First-principles data

Bi2InGaO6 (P-6m2), at 1.5 GPa by GGA-PBEsol → volume 14.2 Å³/atom
In2ClI (Amm2), +3.6% biaxial strain in the (001) plane, other dimensions held by DFT-LDA → hole mass (harmonic mean over directions) 0.286 m_e, energy relative to the unstrained cell 12.19 meV/atom, mean in-plane stress, positive in tension 1.650 GPa